First-principles data

Within r²SCAN, ZrFe5Ge [P4/nmm] is found to have a largest site-resolved magnetic moment of 2.87 μ_B, a μ_0M of 1.57 T, a magnitude of the spin polarization at the Fermi level of 48 % and an energy of the lowest non-ferromagnetic order relative to the ferromagnetic state of 29 meV per magnetic atom.